HfO2 [Pca21], La on Hf's site next to Ta on Hf's site, charge +1, spin 1/2, about C1 symmetry, nucleus: Hf with 7 O at 2.00 to 2.32 Å, 2.08 Å from the atom with the most spin
functional: r2SCAN on HSE06 geometries
remark: a lower, rearranged state exists; the electron may be partly the host's own
net unpaired spin inside the atomic Voronoi polyhedron: -0.010 electrons

3C-silicon carbide, scandium at the silicon position, 3C polytype, charge 0, spin 1/2, about C3v symmetry, nucleus: Sc with 4 C at 2.10 to 2.17 Å, part of the defect, 2.17 Å from the atom with the most spin
functional: r2SCAN on HSE06 geometries
net unpaired spin inside the atomic Voronoi polyhedron: 0.112 electrons

silicon, selenium–oxygen complex (Se_Si–O_i), charge +1, spin 1/2, about Cs symmetry, nucleus: Si with 3 Si at 2.34 Å and 1 Se at 2.43 Å, 4.22 Å from the atom with the most spin
functional: PBEsol on HSE06 geometries
remark: probably depends on the cell's size
net unpaired spin inside the atomic Voronoi polyhedron: 0.056 electrons